Calculated properties

[r2SCAN] BaLaGa₃O₇ in Cmm2, orthorhombic: root-mean-square displacement of barium atoms along a at 298 K = 0.096 angstrom, √⟨u_b²⟩ of Ba at 298 K = 0.078 angstrom, rms displacement of Ba along c at 298 K = 0.088 angstrom, root-mean-square displacement of lanthanum atoms along a at 298 K = 0.067 angstrom, √⟨u_b²⟩ of La at 298 K = 0.100 angstrom, rms displacement of La along c at 298 K = 0.086 angstrom
[r2SCAN+U+rVV10] nickel(II) tetrachloroaluminate in C2/c, monoclinic: root-mean-square displacement of nickel atoms along a at 298 K = 0.139 angstrom, √⟨u_b²⟩ of Ni at 298 K = 0.151 angstrom, rms displacement of Ni along c at 298 K = 0.112 angstrom, root-mean-square displacement of aluminum atoms along a at 298 K = 0.140 angstrom, √⟨u_b²⟩ of Al at 298 K = 0.151 angstrom, rms displacement of Al along c at 298 K = 0.118 angstrom
[r2SCAN] Li₂Mg₂Si₄O₁₁ in P-1, triclinic: root-mean-square displacement of lithium atoms along a at 298 K = 0.151 angstrom, √⟨u_b²⟩ of Li at 298 K = 0.160 angstrom, rms displacement of Li along c at 298 K = 0.129 angstrom, root-mean-square displacement of magnesium atoms along a at 298 K = 0.092 angstrom, √⟨u_b²⟩ of Mg at 298 K = 0.092 angstrom, rms displacement of Mg along c at 298 K = 0.068 angstrom
[r2SCAN] ZnSeO3 in Pnma: root-mean-square displacement of oxygen atoms along a at 298 K = 0.091 angstrom, √⟨u_b²⟩ of O at 298 K = 0.086 angstrom, rms displacement of O along c at 298 K = 0.086 angstrom
[r2SCAN+U] Zn2CoWO6 in R3: rms displacement of O along c at 298 K = 0.091 angstrom, rms displacement of O perpendicular to c at 298 K = 0.079 angstrom
[r2SCAN+U] Ba₃CoSn₂O₉ in P-3m1, trigonal: rms displacement of Ba along c at 298 K = 0.076 angstrom, rms displacement of Ba perpendicular to c at 298 K = 0.076 angstrom, rms displacement of Co along c at 298 K = 0.080 angstrom, rms displacement of Co perpendicular to c at 298 K = 0.074 angstrom, rms displacement of Sn along c at 298 K = 0.052 angstrom, rms displacement of Sn perpendicular to c at 298 K = 0.053 angstrom
[r2SCAN] Rb2GeF6 in P-3m1: rms displacement of Rb along c at 298 K = 0.149 angstrom, rms displacement of Rb perpendicular to c at 298 K = 0.126 angstrom, rms displacement of Ge along c at 298 K = 0.117 angstrom, rms displacement of Ge perpendicular to c at 298 K = 0.102 angstrom, rms displacement of F along c at 298 K = 0.151 angstrom, rms displacement of F perpendicular to c at 298 K = 0.136 angstrom
[r2SCAN+U] CaTi₂O₄ in Cmcm, orthorhombic: root-mean-square displacement of oxygen atoms along a at 298 K = 0.070 angstrom, √⟨u_b²⟩ of O at 298 K = 0.071 angstrom, rms displacement of O along c at 298 K = 0.072 angstrom
[r2SCAN] AgAsS in Pnma, orthorhombic: root-mean-square displacement of silver atoms along a at 298 K = 0.167 angstrom, √⟨u_b²⟩ of Ag at 298 K = 0.213 angstrom, rms displacement of Ag along c at 298 K = 0.167 angstrom, root-mean-square displacement of arsenic atoms along a at 298 K = 0.118 angstrom, √⟨u_b²⟩ of As at 298 K = 0.124 angstrom, rms displacement of As along c at 298 K = 0.132 angstrom
[r2SCAN] Sc4N2S3 in C2/m: root-mean-square displacement of scandium atoms along a at 298 K = 0.074 angstrom, √⟨u_b²⟩ of Sc at 298 K = 0.069 angstrom, rms displacement of Sc along c at 298 K = 0.073 angstrom, root-mean-square displacement of nitrogen atoms along a at 298 K = 0.082 angstrom, √⟨u_b²⟩ of N at 298 K = 0.073 angstrom, rms displacement of N along c at 298 K = 0.077 angstrom
[r2SCAN+U] Pb₈MnSi₆O₂₁ in R-3c, rhombohedral: rms displacement of O along c at 298 K = 0.108 angstrom, rms displacement of O perpendicular to c at 298 K = 0.112 angstrom
[r2SCAN+U] Ca3CoIrO6 in C2/c: root-mean-square displacement of iridium atoms along a at 298 K = 0.058 angstrom, √⟨u_b²⟩ of Ir at 298 K = 0.059 angstrom, rms displacement of Ir along c at 298 K = 0.057 angstrom, root-mean-square displacement of oxygen atoms along a at 298 K = 0.097 angstrom, √⟨u_b²⟩ of O at 298 K = 0.096 angstrom, rms displacement of O along c at 298 K = 0.089 angstrom
[r2SCAN] InSiO₃ in P-31m, trigonal: rms displacement of In along c at 298 K = 0.062 angstrom, rms displacement of In perpendicular to c at 298 K = 0.073 angstrom, rms displacement of Si along c at 298 K = 0.073 angstrom, rms displacement of Si perpendicular to c at 298 K = 0.056 angstrom, rms displacement of O along c at 298 K = 0.082 angstrom, rms displacement of O perpendicular to c at 298 K = 0.067 angstrom
[r2SCAN] Sr₃Al₂Si₂ in Immm, orthorhombic: root-mean-square displacement of strontium atoms along a at 298 K = 0.100 angstrom, √⟨u_b²⟩ of Sr at 298 K = 0.100 angstrom, rms displacement of Sr along c at 298 K = 0.102 angstrom, root-mean-square displacement of aluminum atoms along a at 298 K = 0.088 angstrom, √⟨u_b²⟩ of Al at 298 K = 0.114 angstrom, rms displacement of Al along c at 298 K = 0.087 angstrom
[r2SCAN+rVV10] gold monobromide in P4₂/ncm, tetragonal: rms displacement of Au along c at 298 K = 0.167 angstrom, rms displacement of Au perpendicular to c at 298 K = 0.143 angstrom, rms displacement of Br along c at 298 K = 0.152 angstrom, rms displacement of Br perpendicular to c at 298 K = 0.170 angstrom
[r2SCAN+U] CoAs₂O₆ in P-31m, trigonal: rms displacement of Co along c at 298 K = 0.073 angstrom, rms displacement of Co perpendicular to c at 298 K = 0.068 angstrom, rms displacement of As along c at 298 K = 0.061 angstrom, rms displacement of As perpendicular to c at 298 K = 0.050 angstrom, rms displacement of O along c at 298 K = 0.069 angstrom, rms displacement of O perpendicular to c at 298 K = 0.065 angstrom
[r2SCAN] potassium tetrahydridozincate in Pnma, orthorhombic: root-mean-square displacement of hydrogen atoms along a at 298 K = 0.209 angstrom, √⟨u_b²⟩ of H at 298 K = 0.217 angstrom, rms displacement of H along c at 298 K = 0.219 angstrom
[r2SCAN] BeSnAsP in Cc, monoclinic: root-mean-square displacement of beryllium atoms along a at 298 K = 0.095 angstrom, √⟨u_b²⟩ of Be at 298 K = 0.096 angstrom, rms displacement of Be along c at 298 K = 0.093 angstrom, root-mean-square displacement of tin atoms along a at 298 K = 0.083 angstrom, √⟨u_b²⟩ of Sn at 298 K = 0.084 angstrom, rms displacement of Sn along c at 298 K = 0.084 angstrom
[r2SCAN] Ti2FePtSb2 in I-42d: rms displacement of Ti along c at 298 K = 0.069 angstrom, rms displacement of Ti perpendicular to c at 298 K = 0.069 angstrom, rms displacement of Fe along c at 298 K = 0.064 angstrom, rms displacement of Fe perpendicular to c at 298 K = 0.065 angstrom, rms displacement of Pt along c at 298 K = 0.063 angstrom, rms displacement of Pt perpendicular to c at 298 K = 0.063 angstrom
[r2SCAN] Ca₃Ga₂P₄ in C2/c, monoclinic: root-mean-square displacement of calcium atoms along a at 298 K = 0.097 angstrom, √⟨u_b²⟩ of Ca at 298 K = 0.094 angstrom, rms displacement of Ca along c at 298 K = 0.132 angstrom, root-mean-square displacement of gallium atoms along a at 298 K = 0.089 angstrom, √⟨u_b²⟩ of Ga at 298 K = 0.085 angstrom, rms displacement of Ga along c at 298 K = 0.089 angstrom
[r2SCAN+rVV10] BaLaAgTe₂Se in Cmcm, orthorhombic: root-mean-square displacement of lanthanum atoms along a at 298 K = 0.088 angstrom, √⟨u_b²⟩ of La at 298 K = 0.104 angstrom, rms displacement of La along c at 298 K = 0.091 angstrom, root-mean-square displacement of tellurium atoms along a at 298 K = 0.102 angstrom, √⟨u_b²⟩ of Te at 298 K = 0.100 angstrom, rms displacement of Te along c at 298 K = 0.107 angstrom
[r2SCAN] Pb(OH)Br in Pnma: root-mean-square displacement of lead atoms along a at 298 K = 0.143 angstrom, √⟨u_b²⟩ of Pb at 298 K = 0.131 angstrom, rms displacement of Pb along c at 298 K = 0.162 angstrom, root-mean-square displacement of oxygen atoms along a at 298 K = 0.129 angstrom, √⟨u_b²⟩ of O at 298 K = 0.132 angstrom, rms displacement of O along c at 298 K = 0.138 angstrom
[r2SCAN] YNbN₂ in P6₃/mmc, hexagonal: rms displacement of Y along c at 298 K = 0.058 angstrom, rms displacement of Y perpendicular to c at 298 K = 0.050 angstrom, rms displacement of Nb along c at 298 K = 0.042 angstrom, rms displacement of Nb perpendicular to c at 298 K = 0.046 angstrom, rms displacement of N along c at 298 K = 0.057 angstrom, rms displacement of N perpendicular to c at 298 K = 0.060 angstrom
[r2SCAN] ErBi2O4Br in P4/mmm: rms displacement of Er along c at 298 K = 0.087 angstrom, rms displacement of Er perpendicular to c at 298 K = 0.070 angstrom, rms displacement of Bi along c at 298 K = 0.076 angstrom, rms displacement of Bi perpendicular to c at 298 K = 0.073 angstrom, rms displacement of O along c at 298 K = 0.094 angstrom, rms displacement of O perpendicular to c at 298 K = 0.079 angstrom